DFT results

- hexagonal Sn2SbI in P-6m2: PET-OMAD-S (machine-learned potential) formation enthalpy -0.2 eV/atom